Simulation summary

## O diffusion along the Σ5(310)[001] symmetric tilt GB in bcc Mo
RPBE results
remark: the same calculation in r2SCAN missed its lab check
activation energy for migration of interstitial O along [001]: 0.71 eV
activation energy for migration of interstitial O along [1-30]: 0.85 eV

## interstitial O in amorphous InGaZnO4 of low density (5.53 g/cm³), at a site where it rests at charge 0 as a peroxide ion, with O bonded to Zn at 1.89 Å, In at 2.10 Å, and O bonded to Ga at 1.88 Å, Zn at 2.13 Å, Fermi level at the conduction band minimum, against ½O2
HSE06 results
remark: a learned potential made the glass; not checked against measurements, and a related check on crystals missed; one site in one model
E_form, charge state 0: 1.10 eV

## pseudomorphic V on clean TiC(100), θ = 1 ML
r2SCAN+rVV10 results
workfunction: 3.65 eV
min. distance, first deposited layer to substrate carbon atoms: 2.01 Å
mean Bader charge per first-layer atom: 0.33 e
absolute value of the Hirshfeld-projected spin moment per atom, top layer: 2.47 μB
top-layer d-band center, εd − EF: 0.78 eV

## T-phase (P42/nmc) HfO2 (001) film with 6 layers of metal ions and vacuum on both sides, clean surfaces, biaxial strain ε = -1.5%, indices of the 3.6 × 3.6 × 5.2 Å bulk cell
r2SCAN+rVV10 results
remark: not checked against measurements
out-of-plane distance between metal-ion layers 1 and 2, numbered from each free surface and averaged over the two: 2.647 Å
out-of-plane distance between metal-ion layers 2 and 3, numbered from each free surface and averaged over the two: 2.622 Å
out-of-plane distance between metal-ion layers 3 and 4, numbered from each free surface and averaged over the two: 2.615 Å

## gas-phase dissociative ionization e⁻ + SiF3(NEtMe) → SiF2(NEtMe)⁺ + F + 2 e⁻
r2SCAN-D4//ωB97X-D3(BJ) results
remark: not checked against measurements
thermochemical threshold at 0 K: 13.93 eV

## gas-phase reaction ZnEt2 + H2O → ZnEt(OH) + C2H6
ωB97M(2)//PBE0-D3(BJ) results
remark: not checked against measurements; the barrier from the reactants' complex may be much higher
one-step activation enthalpy at 298 K relative to the separated reactants: 77.1 kJ mol⁻¹

## substitutional Ru on the Ti site in amorphous Ti42Si8N50, averaged over sites
r²SCAN results
remark: not checked against measurements; a learned potential made the glass; some hops don't start from their lowest state; some hops differ from the host atom's; sites were chosen for an easy hop of the host's atom
binding energy of the solute–V_Ti pair at neighbouring sites (positive = bound): 0.00 eV

## beta-Si3N4 (P63/m), Ti_i defect, total spin moment of 2 μB in the 0 charge state and 1 μB in the -1 charge state, with a metastable structure in the 0 charge state
r²SCAN results
remark: one charge is never the lowest (negative U)
mass-weighted atomic displacement between the relaxed 0 and -1 charge states: 2.81 amu^½ Å
maximum ionic displacement between the 0 and -1 charge states: 0.36 Å

## InGaZnO4 (R3m) with Sn on 11.1% of the Zn sites (1.4×10²¹ cm⁻³), crystal with Ga and Zn in separate layers, periodic array of neutral dopants, at the undoped r2SCAN lattice, no spin-orbit coupling
LAK on r2SCAN geometries results
remark: not checked against measurements; its carriers just fill a band of the ordered array, and might be free in a random alloy
calculated doping-induced band gap change between the host-like band edges: -0.155 eV

## calcium-doped ZrO2 in the polar Pca2_1 phase, Ca on 3.12% of cation sites with compensating V_O on 1.56% of O sites, single-domain (111) epitaxial film at -3% in-plane biaxial strain, single Zr31CaO63 SQS, 1 ∥ long axis, 3 ∥ polarization defined relative to the fluorite phase
r2SCAN+rVV10 results
remark: not checked against measurements
elastic constant C11: 417 GPa
elastic constant C22: 384 GPa
elastic constant C33: 356 GPa
elastic constant C23: 124 GPa
elastic constant C13: 141 GPa
elastic constant C12: 181 GPa

## cluster of 4 Ir atoms on α-cristobalite SiO2(101) with 4.9 surface Cl per nm², most stable structure located, not reacted with the substrate
HSE06+D3(BJ)//r2SCAN+rVV10 results
remark: the same calculation in r2SCAN+rVV10 missed its lab check; a much lower form may have been missed; rests on an intact structure that is metastable against reacting with the surface; the heaped form may be barely stable, or a saddle
cluster binding energy per atom vs. separated adatoms on the surface (positive = bound): 1.70 eV
E_bind per atom, free-atom reference (positive = stable): 3.25 eV
energy cost of dividing into two surface-bound clusters with 2 and 2 atoms: 3.43 eV

## a Si dangling bond (backed by two Si and one O) near the interface of HfO2/SiO2 on Si(001), 0.6 Å into the Si from interface 1, the upper (001) face of Si against SiO2, total charge 0, reaction: Si-H → H in one of that atom's back bonds
HSE06 + transition-state theory with a kT/h prefactor results
remark: one path at one site in one model; this method missed its lab check
log10(k_forward [s⁻¹]), ZPE included, at 125 °C: -14.4
log10(k_forward [s⁻¹]), ZPE included, at 400 °C: -3.0

## the gas-phase dissociative electron attachment e⁻ + SnCl3(OPh) → SnCl3⁻ + OPh
ωB97M-V//ωB97X-D3(BJ) results
remark: not checked against measurements
thermochemical threshold at 0 K: -1.77 eV

## free-standing brookite TiO2(010) slab with 7 cation layers, Miller indices referred to a 9.2 × 5.4 × 5.1 Å cell, clean surface
r2SCAN+rVV10 results
remark: not checked against measurements; the k-mesh can miss a band edge
electron affinity measured from the bulk EC to the mean of the two surface vacuum levels: 4.72 eV

## CF3C(O)O on Rh(211)
rev-vdW-DF2 results
remark: this method missed its lab check
formation energy relative to H2O(g), CH4(g), HF(g) and H2(g): 3.31 eV

## a-InGaZnO (In:Ga:Zn = 2:2:1), O atom (bonded to 2 In and 1 Ga at 1.81 to 2.20 Å), pristine structure from quench run 8
r2SCAN with semicore states results
remark: such values missed their lab check; a learned potential made the glass
C_Q (e²qQ/h) of ¹⁷O: 6.41 MHz

## bare α-Al2O3(0001), Cl atom (bonded to Si, and to Al of the surface; one of 2 alike) of intact adsorbed SiH2Cl2, coverage 0.73 per nm²
HSE06 ΔSCF on r2SCAN+rVV10 geometries results
remark: its lab check passed, but had no case like this; at best metastable, as a reacted form is lower
Cl 2p3/2 binding energy (referenced to the vacuum level of the adsorbate-free surface, calibrated to one measured line): 206.62 eV

## PtPb2 (I4/mcm), r2SCAN structure
HSE06 + Boltzmann transport with a constant mean free path results
remark: the same calculation in r2SCAN missed its lab check; the mean Hall coefficient's sign depends on the scattering that is assumed
apparent Hall density at T = 295 K based on the magnitude of the average RH: 21.2 ×10²² cm⁻³
μH(295 K) per nm of mean free path: 0.221 cm² V⁻¹ s⁻¹

## AlClI* → AlCl* + I* on the Al-terminated θ-CuAl2(001) surface
rev-vdW-DF2 results
remark: the saddle has no imaginary mode on a rigid slab
Al-I bond length in the transition state (breaking bond): 4.01 Å
net Bader charge of the adsorbate at the transition state: -0.60 e
ZPE difference between transition state and initial state: -0.01 eV

## sinoite (Si2N2O), V_N defect, charge +2, spin 1/2, about C1 symmetry, nucleus: Si with 1 O at 1.59 Å and 2 N at 1.69 to 1.70 Å, with the most spin
PBEsol on HSE06 geometries results
remark: this charge is never the stable one; the isotropic part lacks core polarization
Fermi-contact hyperfine coupling a for silicon-29: -245 MHz
anisotropic HF interaction constant b for ²⁹Si (defined by A∥ = a + 2b): -26.5 MHz

## FSG (SiOF) with 7 at.% F (modeled as Si36F8O68), one HF molecule, single-cell bottleneck in a ring containing 7 silicon and 7 oxygen atoms, center-to-nearest-atom distance 2.06 Å in the pristine glass, closest approach 1.77 Å between H and O
PBE0-D3(BJ) on r2SCAN+rVV10 geometries results
remark: not checked against measurements; the glass is a bond-switching model
activation energy for permeation, from the gas phase to the top of the easiest path through the glass: 0.09 eV
migration energy Em (deepest site to the peak of the lowest-barrier path across the glass): 0.49 eV

## Ru(0001), with a quarter layer of O in hcp hollows (2×2), surface O atom (bonded to Ru, and to Al of the adsorbate; 0.8 Å above the adsorbate-free surface's top heavy atom) beside reacted AlH3(NMe3) (split into C3H11AlN (on O and Ru) and H (on Ru)), coverage 0.99 per nm²
r2SCAN+rVV10 results
remark: other products may be lower
bonded O–Ru distance: 2.02 Å
O(surface)-Al(adsorbate) bond distance: 1.72 Å

## a-InGaZnO (In:Ga:Zn = 3:1:2), O atom (bonded to 3 In and 1 Ga; to 2 In and 1 Ga without the defect; 2.72 Å from the defect) at an O vacancy holding one H (charge +1; as H on metal; the missing O was bonded to 4 In; nearest metals In at 2.0 Å, In at 2.3 Å, In at 2.4 Å, In at 2.4 Å and In at 3.4 Å)
HSE06 on r2SCAN geometries results
remark: such values missed their lab check; a learned potential made the glass; the structure isn't a minimum in HSE06; includes a lasting rearrangement of the glass; the sign means little, as η is near 1
C_Q (e²qQ/h) of ¹⁷O: -2.48 MHz

## uncovered (110) face of tungsten, Mo atom (in F4Mo; bonded to 4 F, and to W of the surface) of reacted MoF6 (split into F4Mo (on W) and 2 × F (on W)), areal coverage of 0.88 per square nanometer
r2SCAN ΔSCF on r2SCAN+rVV10 geometries results
remark: its lab check passed, but had no case like this; its calibration, in a metal, may not carry over; other products may be lower; less sure for a transition metal in a compound
Mo 3d5/2 core-electron binding energy (CEBE) from EF on a scale anchored to one measured line: 228.73 eV

## ZnTe (F-43m), Ta on Zn's site
DD-RSH-CAM results
emission FWHM at 300 K for hole capture in charge state 0: 0.28 eV

## BH2Cl adsorbed on Cu(111)
rev-vdW-DF2 results
adsorption-induced change in zero-point energy: 0.02 eV
net Bader charge of the adsorbate: -0.39 e
work function change upon adsorption at one adsorbate per 0.9 nm²: -0.02 eV
highest harmonic vibrational frequency of the adsorbate: 2214 cm⁻¹

## pair of neutral Na and Kr atoms in vacuum, sign convention: + for a positive Kr end, state: lowest found
scalar-relativistic r2SCAN results
dipole moment function μ(R) at R = 0.2 Å: -0.44 D
dipole moment function μ(R) at R = 0.25 Å: -0.21 D
dipole moment function μ(R) at R = 0.3 Å: 0.47 D
dipole moment function μ(R) at R = 0.35 Å: 2.35 D
dipole moment function μ(R) at R = 0.4 Å: 2.79 D
dipole moment function μ(R) at R = 0.45 Å: 3.12 D

## GaAs (F-43m), Ca substituting for Ga at an intrinsic stacking fault (ISF) on (111), charge state -1
r2SCAN (VASP) results
Bader charge on Ca at the site closest to the fault plane: 1.4 e
d_min(Ca–As) at the site closest to the fault plane: 2.740 Å
distance of the Ca atom from its nominal position when occupying the site nearest the fault plane: 0.08 Å
calcium Bader net charge away from the fault (bulk-like site): 1.4 e
shortest Ca–As bond length far from the fault: 2.729 Å
Ca off-site displacement (far from the fault plane): 0.04 Å

## gas-phase dissociative ionization e⁻ + GaBr3(OMe2) → GaBr3⁺ + Me2O + 2 e⁻
B2GP-PLYP-D3(BJ)//ωB97X-D3(BJ) results
remark: not checked against measurements
thermochemical threshold at 0 K: 11.38 eV

## Lu vacancy on the Lu termination of C15-phase Al2Lu(100), bulk-truncated surface, most stable termination
PBEsol + transition-state theory with r2SCAN vibrations results
remark: the same calculation in r2SCAN missed its lab check on pure metals' adatoms; a lower path may exist; this ideal face wouldn't be stable in equilibrium
log₁₀ D for surface migration of the defect along the faster of two orthogonal directions at 300 °C (D in cm²/s): -19.7

## NiAl (Pm-3m), unsupported 0.2-nm-thick nanosheet with (110) faces, made, 1 ML, T = 300 K, I ∥ [001]
r²SCAN results
remark: not checked against measurements
Sharvin conductance per unit width: 2.19 G₀/nm
area-specific ballistic conductance G_bal/A: 0.838 ×10¹⁵ S/m²
ballistic conductance per unit area relative to bulk: 0.849
ratio of electrical conductivity to that of the bulk for a common constant relaxation time: 0.445

## SiMe3Cl adsorbed on a free sheet of graphene, coverage 0.77 per nm², intact
r2SCAN+rVV10 results
shortest non-bonded adsorbate H to surface C distance: 2.73 Å